compound; case; method; density of electronic states g(E) within roughly 0.2 eV on either side of the Fermi level [states/eV per atom]
Nb1 Se1 Te1; isolated sheet; SCAN; 0.976